Calculated properties

monoclinic ScInW2N6 (Pm), under biaxial strain of -3% in the (100) plane by HSEsol (remark: without LO-TO splitting) -> highest Γ-point phonon frequency 1032 cm-1
rhombohedral barium hexafluoronickelate(IV) (BaNiF6) (R-3m), uniaxially strained by +1% along [1-100] by SevenNet-0+D3(BJ) (machine-learned potential) -> strain energy per atom 0.199 meV/atom, uniaxial tensile stress (negative in compression) 0.464 GPa